Calculated properties

1. the reaction Ni(CH2CHCH2)2(g) + 17/2 O2(g) → Ni(s) + 6 CO2(g) + 5 H2O(g): CCSD(T) with measured sublimation enthalpies enthalpy of reaction at 298 K -38.63 eV
2. reaction 1/2 [ScI3]2(g) + 4 SiCl4(g) + 7/2 H2(g) → ScSi(s) + 3 SiCl3I(g) + 7 HCl(g): ωB97M(2) with measured sublimation enthalpies and rev-vdW-DF2's formation energy of the solid (remark: the same calculation in ωB97M-V missed its lab check) enthalpy of reaction at 298 K 6.68 eV